NaLiSi2O5·2H2O (space group C2/c), free carriers (electrons)
functional: HSE06 + spin-orbit coupling
thermoelectric power (TEP) at 900 K with doping of 1e+18 per cubic centimetre: -552 μV K⁻¹
thermoelectric power (TEP) at 900 K with doping of 1e+19 per cubic centimetre: -355 μV K⁻¹
thermoelectric power (TEP) at 900 K with doping of 1e+20 per cubic centimetre: -170 μV K⁻¹

strontium yttrium oxide (space group Cmcm), hole transport
functional: HSE06 + spin-orbit coupling
thermoelectric power (TEP) at 900 K with doping of 1e+18 per cubic centimetre: 835 μV K⁻¹
thermoelectric power (TEP) at 900 K with doping of 1e+19 per cubic centimetre: 636 μV K⁻¹
thermoelectric power (TEP) at 900 K with doping of 1e+20 per cubic centimetre: 438 μV K⁻¹
thermoelectric power (TEP) at 900 K with doping of 1e+21 per cubic centimetre: 244 μV K⁻¹

BaGa2As2O7 (space group R32), holes
functional: HSE06 + spin-orbit coupling
thermoelectric power (TEP) at 900 K with doping of 1e+18 per cubic centimetre: 840 μV K⁻¹
thermoelectric power (TEP) at 900 K with doping of 1e+19 per cubic centimetre: 642 μV K⁻¹
thermoelectric power (TEP) at 900 K with doping of 1e+20 per cubic centimetre: 443 μV K⁻¹
thermoelectric power (TEP) at 900 K with doping of 1e+21 per cubic centimetre: 247 μV K⁻¹

YScGe2O7 (space group C2), hole transport
functional: HSE06 + spin-orbit coupling
thermoelectric power (TEP) at 900 K with doping of 1e+18 per cubic centimetre: 806 μV K⁻¹
thermoelectric power (TEP) at 900 K with doping of 1e+19 per cubic centimetre: 608 μV K⁻¹
thermoelectric power (TEP) at 900 K with doping of 1e+20 per cubic centimetre: 410 μV K⁻¹
thermoelectric power (TEP) at 900 K with doping of 1e+21 per cubic centimetre: 218 μV K⁻¹

NaBa2IO6 (space group Fm-3m), electrons
functional: HSE06 + spin-orbit coupling
thermoelectric power (TEP) at 900 K with doping of 1e+18 per cubic centimetre: -547 μV K⁻¹
thermoelectric power (TEP) at 900 K with doping of 1e+19 per cubic centimetre: -350 μV K⁻¹
thermoelectric power (TEP) at 900 K with doping of 1e+20 per cubic centimetre: -166 μV K⁻¹

barium strontium tin oxide Ba2SrSnO (space group Imma), free carriers (electrons)
functional: r2SCAN + spin-orbit coupling
remark: The undoped crystal's own electrons and holes change the coefficient by 10 μV/K or more up to 10¹⁹ per cm³ at 300 K, up to 10²⁰ at 600 K and up to 10²⁰ at 900 K, and the second set's often at heavier doping and lower temperature too. Those values, of which some even have their sign reversed, hang on the overlap, and on giving electrons and holes the same relaxation time. r2SCAN can close a real gap. HSE06 gives these bands no gap
thermoelectric power (TEP) at 900 K with doping of 1e+18 per cubic centimetre: 9 μV K⁻¹
thermoelectric power (TEP) at 900 K with doping of 1e+19 per cubic centimetre: -4 μV K⁻¹
thermoelectric power (TEP) at 900 K with doping of 1e+20 per cubic centimetre: -93 μV K⁻¹
thermoelectric power (TEP) at 900 K with doping of 1e+21 per cubic centimetre: -99 μV K⁻¹

indium gallium fluoride InGaF4 (space group C2/c), free carriers (electrons)
functional: HSE06 + spin-orbit coupling
thermoelectric power (TEP) at 900 K with doping of 1e+18 per cubic centimetre: -607 μV K⁻¹
thermoelectric power (TEP) at 900 K with doping of 1e+19 per cubic centimetre: -411 μV K⁻¹
thermoelectric power (TEP) at 900 K with doping of 1e+20 per cubic centimetre: -237 μV K⁻¹
thermoelectric power (TEP) at 900 K with doping of 1e+21 per cubic centimetre: -124 μV K⁻¹

IrAsS4 (space group C2/m), free carriers (electrons)
functional: r2SCAN + spin-orbit coupling
remark: The undoped crystal's own electrons and holes change the coefficient by 10 μV/K or more up to 10¹⁹ per cm³ at 600 K and up to 10¹⁹ at 900 K, and the second set's often at heavier doping and lower temperature too. Those values hang on the gap, and on giving electrons and holes the same relaxation time. r2SCAN usually makes a gap too narrow. HSE06 gives these bands a gap of 0.91 eV
thermoelectric power (TEP) at 900 K with doping of 1e+18 per cubic centimetre: -112 μV K⁻¹
thermoelectric power (TEP) at 900 K with doping of 1e+19 per cubic centimetre: -158 μV K⁻¹
thermoelectric power (TEP) at 900 K with doping of 1e+20 per cubic centimetre: -159 μV K⁻¹
thermoelectric power (TEP) at 900 K with doping of 1e+21 per cubic centimetre: -87 μV K⁻¹

strontium calcium selenide Sr3CaSe4 (space group P4/mmm), free carriers (electrons)
functional: HSE06 + spin-orbit coupling
thermoelectric power (TEP) at 900 K with doping of 1e+18 per cubic centimetre: -628 μV K⁻¹
thermoelectric power (TEP) at 900 K with doping of 1e+19 per cubic centimetre: -431 μV K⁻¹
thermoelectric power (TEP) at 900 K with doping of 1e+20 per cubic centimetre: -238 μV K⁻¹
thermoelectric power (TEP) at 900 K with doping of 1e+21 per cubic centimetre: -79 μV K⁻¹

Zn2SiO4-III (space group Pnma), holes
functional: r2SCAN + spin-orbit coupling
thermoelectric power (TEP) at 900 K with doping of 1e+18 per cubic centimetre: 812 μV K⁻¹
thermoelectric power (TEP) at 900 K with doping of 1e+19 per cubic centimetre: 614 μV K⁻¹
thermoelectric power (TEP) at 900 K with doping of 1e+20 per cubic centimetre: 416 μV K⁻¹
thermoelectric power (TEP) at 900 K with doping of 1e+21 per cubic centimetre: 226 μV K⁻¹

BaLaAuTeSe2 (space group Cmcm), free carriers (electrons)
functional: HSE06 + spin-orbit coupling
thermoelectric power (TEP) at 900 K with doping of 1e+18 per cubic centimetre: -647 μV K⁻¹
thermoelectric power (TEP) at 900 K with doping of 1e+19 per cubic centimetre: -449 μV K⁻¹
thermoelectric power (TEP) at 900 K with doping of 1e+20 per cubic centimetre: -254 μV K⁻¹
thermoelectric power (TEP) at 900 K with doping of 1e+21 per cubic centimetre: -83 μV K⁻¹

Th2N2S (space group P-3m1), electrons
functional: HSE06 + spin-orbit coupling
thermoelectric power (TEP) at 900 K with doping of 1e+18 per cubic centimetre: -619 μV K⁻¹
thermoelectric power (TEP) at 900 K with doping of 1e+19 per cubic centimetre: -423 μV K⁻¹
thermoelectric power (TEP) at 900 K with doping of 1e+20 per cubic centimetre: -241 μV K⁻¹
thermoelectric power (TEP) at 900 K with doping of 1e+21 per cubic centimetre: -108 μV K⁻¹